formula	space group	system	functional	lattice thermal conductivity within one 100 nm grain (a) [W/(m K)]	lattice thermal conductivity within one 100 nm grain (b) [W/(m K)]	lattice thermal conductivity within one 100 nm grain (c) [W/(m K)]
nickel vanadium oxide NiVO3	P-1	at 300 K	r²SCAN+U	7.9	7.3	7.3